Calculated properties

compound; space group; case; functional; remark; segregation energy per Bi atom from the bulk to the relaxed fracture surface (negative for an embrittler) [eV]; relative change in relaxed cleavage energy compared with the pristine crystal [%]
copper (Cu); Fm-3m; cleavage fracture on a (111) plane decorated with Bi_Cu substitutional defects, Bi coverage 6.03 atoms nm⁻² or 1 per 3 primitive 1×1 cells, no net cell charge, cleavage through a 2.06 Å interlayer gap; PBEsol on rescaled r2SCAN geometries; "the same calculation in r2SCAN missed its lab check; the guests by themselves already part the crystal"; -2.24; -66.0